Simulation summary

Crystal & Symmetry & Theory & Result \\
\hline
CsAuC2 & P42/mmc & DFT-PBEsol & atomic volume 29 Å3/atom \\
cubic ordered NiSi$_{0.5}$Ge$_{0.5}$ & Fm$\bar{3}$m & DFT-PBEsol & DOS near E$_F$ (about ±0.2 eV) 0.403 states/eV per atom; mean Fermi velocity ⟨v$_F$⟩ 6.354 10⁵ m/s \\